Computed values

ScTiNb (P4/nmm) by DFT (r2SCAN) -> field gradient Vzz (Sc) -1.22 ×10²¹ V/m², field gradient's asymmetry (Sc) 0.09, quadrupole coupling size (Sc) 6.49 MHz, highest NQR line (Sc) 1.39 MHz, field gradient Vzz (Ti) 1.64 ×10²¹ V/m², field gradient's asymmetry (Ti) 0.21
AsCdGePSn (P1, #1) by DFT (r2SCAN) -> field gradient Vzz (P) -3.70 ×10²¹ V/m², field gradient's asymmetry (P) 0.82
NiSr2 (C2/m, #12) by r2SCAN+rVV10 -> field gradient Vzz (Ni) -1.62 ×10²¹ V/m², field gradient's asymmetry (Ni) 0.42, quadrupole coupling size (Ni) 6.36 MHz, highest NQR line (Ni) 3.27 MHz
InSe8Ti4 (R-3m, #166) by r2SCAN+rVV10 -> field gradient Vzz (In) -3.24 ×10²¹ V/m², field gradient's asymmetry (In) 0.00, quadrupole coupling size (In) 60.5 MHz, highest NQR line (In) 10.1 MHz
Mg2Si2Y (P4/mmm, #123) by DFT (r2SCAN) -> field gradient Vzz (Si) 0.42 ×10²¹ V/m², field gradient's asymmetry (Si) 0.00
tavorite-type CrFLiO4P by r2SCAN+U -> field gradient Vzz (F) 9.88 ×10²¹ V/m², field gradient's asymmetry (F) 0.75
BiGa2Sc8 (C2/m, #12) by DFT (r2SCAN) -> field gradient Vzz (Ga) -3.56 ×10²¹ V/m², field gradient's asymmetry (Ga) 0.94, quadrupole coupling size (Ga) 14.7 MHz, highest NQR line (Ga) 8.37 MHz, field gradient Vzz (Bi) -10.6 ×10²¹ V/m², field gradient's asymmetry (Bi) 0.41
AlNi6Si (P4/mmm, #123) by DFT (r2SCAN) -> field gradient Vzz (Al) -0.14 ×10²¹ V/m², field gradient's asymmetry (Al) 0.00, quadrupole coupling size (Al) 0.483 MHz, highest NQR line (Al) 0.145 MHz, field gradient Vzz (Si) -0.17 ×10²¹ V/m², field gradient's asymmetry (Si) 0.00